First-principles data

Compound, Method, Remark, Shortest bond from adsorbate Ta to surface N [Å], Shortest bond from adsorbate Ta to surface Ta [Å], Shortest bond from adsorbate I to surface Ta [Å], Shortest bond from adsorbate N to surface Ta [Å], Longest Ta-I bond length within the adsorbate [Å], Ta-N bond length within the adsorbate [Å]
Ta(NH2)I4 adsorbed on the N termination of epsilon-TaN(10-11), rev-vdW-DF2, "some starts fell apart, so it may be short-lived", 2.03, 2.80, 2.81, 2.31, 3.24, 2.23